In15IrSi8O40 (space group P2); an optimally tuned hybrid with spin-orbit coupling; calculated energy band gap: 2.98 eV